First-principles data

[rev-vdW-DF2] *HCOOH → *CHOH + *O on C6H6*-precovered Mo(321), 1.2 C6H6* nm⁻², 1.67 nm² of surface per periodic cell: O-C distance in the transition state (breaking bond) = 1.79 Å, magnitude of the transition state's imaginary frequency (rigid slab) = 501 cm-1, net Bader charge on the adsorbate in the transition state = -1.28 e, zero-point correction to the forward barrier = -0.07 eV
[ωB97X-D3(BJ)] gaseous Hf(OMe)4(SMe2)⁺, doublet, cation of: (dimethyl sulfide)tetramethoxohafnium: highest Hirshfeld spin population on one methoxo ligand = 0.23, Hirshfeld spin population on the dimethyl sulfide ligand = 0.75